Calculated properties

SevenNet-0 (machine-learned potential) run on Sc₄AsS₄ (I4/m, #87) finished: elastic constant C44 = 29.19 GPa, Poisson's ratio (Hill average) = 0.295, longitudinal speed of sound in a polycrystal = 5.904 km/s, transverse speed of sound in a polycrystal = 3.182 km/s, elastic Debye temperature = 386.5 K
SevenNet-l3i5 (machine-learned potential) run on LiCo2P2 (I4/mmm) finished: elastic constant C44 = 44.03 GPa, Poisson's ratio (Hill average) = 0.310, longitudinal speed of sound in a polycrystal = 6.334 km/s, transverse speed of sound in a polycrystal = 3.321 km/s, elastic Debye temperature = 479.4 K
MACE-MPA-0 (machine-learned potential) run on AlVW (P3m1, #156) finished: elastic constant C44 = 59.57 GPa, Poisson's ratio (Hill average) = 0.341, longitudinal speed of sound in a polycrystal = 5.705 km/s, transverse speed of sound in a polycrystal = 2.801 km/s, elastic Debye temperature = 382.4 K
MACE-MPA-0 (machine-learned potential) run on InGa₅P₃Sb₃ (P3m1, #156) finished: elastic constant C44 = 22.55 GPa, Poisson's ratio (Hill average) = 0.296, Vickers hardness (empirical estimate) = 3.651 GPa, longitudinal speed of sound in a polycrystal = 4.150 km/s, transverse speed of sound in a polycrystal = 2.235 km/s, elastic Debye temperature = 249.6 K
MACE-MPA-0 (machine-learned potential) run on LaZrPO₆ (P312, #149) finished: elastic constant C44 = 54.64 GPa, Poisson's ratio (Hill average) = 0.314, longitudinal speed of sound in a polycrystal = 6.582 km/s, transverse speed of sound in a polycrystal = 3.425 km/s, elastic Debye temperature = 485.5 K
GGA-PBEsol run on Ca₄AsSe₂Cl (I4/mmm, #139) finished: elastic constant C44 = 24.12 GPa, highest zone-centre vibration of the computed cell = 217.7 cm⁻¹, Poisson's ratio (Hill average) = 0.225, longitudinal speed of sound in a polycrystal = 4.969 km/s, transverse speed of sound in a polycrystal = 2.959 km/s, elastic Debye temperature = 332.8 K
GGA-PBEsol run on MgZrCo₄ (F4̄3m, #216) finished: elastic constant C44 = 83.96 GPa, largest spin moment on one atom = 0.882 μB, Poisson's ratio (Hill average) = 0.314, longitudinal speed of sound in a polycrystal = 5.920 km/s, transverse speed of sound in a polycrystal = 3.085 km/s, elastic Debye temperature = 439.3 K
rVV10 run on AlAsSnSe (P3m1, #156) finished: elastic constant C44 = 12.75 GPa, Poisson's ratio (Hill average) = 0.261
GGA-PBEsol run on AgNiP (F4̄3m, #216) finished: elastic constant C44 = 20.01 GPa, Poisson's ratio (Hill average) = 0.410, longitudinal speed of sound in a polycrystal = 4.865 km/s, transverse speed of sound in a polycrystal = 1.897 km/s, elastic Debye temperature = 261.9 K
MACE-MPA-0 (machine-learned potential) run on MgTiAu2Si2 (P-6m2) finished: elastic constant C44 = 46.64 GPa, Poisson's ratio (Hill average) = 0.316, longitudinal speed of sound in a polycrystal = 4.265 km/s, transverse speed of sound in a polycrystal = 2.210 km/s, elastic Debye temperature = 287.0 K
MACE-MPA-0 (machine-learned potential) run on VNiGa (I4mm) finished: elastic constant C44 = 108.5 GPa, Poisson's ratio (Hill average) = 0.307, longitudinal speed of sound in a polycrystal = 5.642 km/s, transverse speed of sound in a polycrystal = 2.978 km/s, elastic Debye temperature = 424.4 K
MACE-MPA-0 (machine-learned potential) run on Ta5Cr (P4/mmm) finished: elastic constant C44 = 48.27 GPa, Poisson's ratio (Hill average) = 0.384, longitudinal speed of sound in a polycrystal = 4.381 km/s, transverse speed of sound in a polycrystal = 1.899 km/s, elastic Debye temperature = 247.7 K
MACE-MPA-0 (machine-learned potential) run on CsRbCa₂As₂ (P4mm, #99) finished: elastic constant C44 = 6.84 GPa, Poisson's ratio (Hill average) = 0.293, longitudinal speed of sound in a polycrystal = 3.228 km/s, transverse speed of sound in a polycrystal = 1.746 km/s, elastic Debye temperature = 176.2 K
PET-MAD-S 1.6 (machine-learned potential) run on Ag₅In (P6̄m2, #187) finished: elastic constant C44 = 28.00 GPa, Poisson's ratio (Hill average) = 0.336, longitudinal speed of sound in a polycrystal = 3.284 km/s, transverse speed of sound in a polycrystal = 1.631 km/s, elastic Debye temperature = 206.4 K
MACE-MPA-0 (machine-learned potential) run on CaMg₂N₂O₈ (P3̄, #147) finished: elastic constant C44 = 15.42 GPa, Poisson's ratio (Hill average) = 0.356, longitudinal speed of sound in a polycrystal = 6.355 km/s, transverse speed of sound in a polycrystal = 3.002 km/s, elastic Debye temperature = 434.5 K
MACE-MPA-0 (machine-learned potential) run on CuHfP₂ (P4/nmm, #129) finished: elastic constant C44 = 61.58 GPa, Poisson's ratio (Hill average) = 0.283, longitudinal speed of sound in a polycrystal = 4.994 km/s, transverse speed of sound in a polycrystal = 2.746 km/s, elastic Debye temperature = 368.7 K
MACE-MPA-0 (machine-learned potential) run on Mg₄LaCd (P4/mmm, #123) finished: elastic constant C44 = 29.82 GPa, Poisson's ratio (Hill average) = 0.322
PET-OMat-S (machine-learned potential) run on TiSi₃C₄ (P4̄m2, #115) finished: elastic constant C44 = 54.64 GPa, Poisson's ratio (Hill average) = 0.305, longitudinal speed of sound in a polycrystal = 9.505 km/s, transverse speed of sound in a polycrystal = 5.037 km/s, elastic Debye temperature = 749.3 K
PET-MAD-S 1.6 (machine-learned potential) run on Mo₂W₃N₅ (P6̄m2, #187) finished: elastic constant C44 = 81.26 GPa, Poisson's ratio (Hill average) = 0.332, longitudinal speed of sound in a polycrystal = 5.972 km/s, transverse speed of sound in a polycrystal = 2.993 km/s, elastic Debye temperature = 462.2 K
PET-OMat-S (machine-learned potential) run on Zr₃In₂Ga (P4/mmm, #123) finished: elastic constant C44 = 72.71 GPa, Poisson's ratio (Hill average) = 0.295, longitudinal speed of sound in a polycrystal = 4.519 km/s, transverse speed of sound in a polycrystal = 2.437 km/s, elastic Debye temperature = 293.2 K
PET-OMat-S (machine-learned potential) run on TaPd2Ni (P4/mmm) finished: elastic constant C44 = 40.92 GPa, Poisson's ratio (Hill average) = 0.396
GGA-PBEsol run on Cd₅SnS₅Te (P3m1, #156) finished: elastic constant C44 = 5.55 GPa, Poisson's ratio (Hill average) = 0.415, longitudinal speed of sound in a polycrystal = 3.794 km/s, transverse speed of sound in a polycrystal = 1.442 km/s, elastic Debye temperature = 174.4 K
PET-MAD-S 1.6 (machine-learned potential) run on RuCu₂Al₃ (P3̄m1, #164) finished: elastic constant C44 = 56.85 GPa, Poisson's ratio (Hill average) = 0.290, longitudinal speed of sound in a polycrystal = 5.990 km/s, transverse speed of sound in a polycrystal = 3.255 km/s, elastic Debye temperature = 460.3 K
PET-OMat-S (machine-learned potential) run on Zr₃CoNi₂Zn₃ (P6̄2m, #189) finished: elastic constant C44 = 64.95 GPa, Poisson's ratio (Hill average) = 0.351, longitudinal speed of sound in a polycrystal = 4.906 km/s, transverse speed of sound in a polycrystal = 2.348 km/s, elastic Debye temperature = 314.4 K
GGA-PBEsol run on RuPtCuAl (F-43m) finished: elastic constant C44 = 135.5 GPa, Drude plasma energy (mean over directions) = 5.156 eV, resistivity times mean free path, ρλ (mean over directions) = 7.211 10⁻¹⁶ Ω m², Poisson's ratio (Hill average) = 0.317, longitudinal speed of sound in a polycrystal = 5.360 km/s, transverse speed of sound in a polycrystal = 2.776 km/s
MACE-MPA-0 (machine-learned potential) run on In4Al2P3Sb3 (P3m1) finished: elastic constant C44 = 19.22 GPa, Poisson's ratio (Hill average) = 0.321, Vickers hardness (empirical estimate) = 3.349 GPa, longitudinal speed of sound in a polycrystal = 4.264 km/s, transverse speed of sound in a polycrystal = 2.191 km/s, elastic Debye temperature = 237.5 K
PET-OMAD-S (machine-learned potential) run on ScInN₂ (R3̄m, #166) finished: elastic constant C44 = 82.30 GPa, Poisson's ratio (Hill average) = 0.258, longitudinal speed of sound in a polycrystal = 6.919 km/s, transverse speed of sound in a polycrystal = 3.951 km/s, elastic Debye temperature = 573.5 K
SevenNet-l3i5 (machine-learned potential) run on Pt4Zn3Al (I4/mmm) finished: elastic constant C44 = 35.36 GPa, Poisson's ratio (Hill average) = 0.405, longitudinal speed of sound in a polycrystal = 4.035 km/s, transverse speed of sound in a polycrystal = 1.610 km/s, elastic Debye temperature = 222.0 K
PET-OMat-S (machine-learned potential) run on SnCo3Ge2 (P6/mmm) finished: elastic constant C44 = 66.16 GPa, Poisson's ratio (Hill average) = 0.265, longitudinal speed of sound in a polycrystal = 5.553 km/s, transverse speed of sound in a polycrystal = 3.139 km/s, elastic Debye temperature = 423.2 K
MACE-MPA-0 (machine-learned potential) run on Sc₂In₂N (R3̄m, #166) finished: elastic constant C44 = 8.79 GPa, Poisson's ratio (Hill average) = 0.348
PET-OMat-S (machine-learned potential) run on Cd₆HgS₆Se (R3m, #160) finished: elastic constant C44 = 14.90 GPa, Poisson's ratio (Hill average) = 0.349, longitudinal speed of sound in a polycrystal = 3.820 km/s, transverse speed of sound in a polycrystal = 1.841 km/s, elastic Debye temperature = 206.0 K
MACE-MPA-0 (machine-learned potential) run on CaPdGa₆ (P4/mmm, #123) finished: elastic constant C44 = 24.09 GPa, Poisson's ratio (Hill average) = 0.330, longitudinal speed of sound in a polycrystal = 3.821 km/s, transverse speed of sound in a polycrystal = 1.923 km/s, elastic Debye temperature = 237.7 K